Simulation summary

We ran r²SCAN on nickel diffusing by the vacancy mechanism in RhAl (No. 221) (substitutional on the Rh site, paired with V_Rh) (remark: this method missed its lab check; an upper bound) and found that its activation energy of diffusion at a fixed vacancy concentration is 3.45 eV.
We ran RPBE on r2SCAN geometries on gallium diffusing by the vacancy mechanism in V2AlC (No. 194) (substitutional on the Al site, paired with V_Al) (remark: not checked against measurements; activation energies built on it missed their lab check) and found that its migration barrier (within the (001) plane) is 0.73 eV and its top of the highest hop in which the guest moves (above the lowest guest-vacancy pair) is 0.58 eV.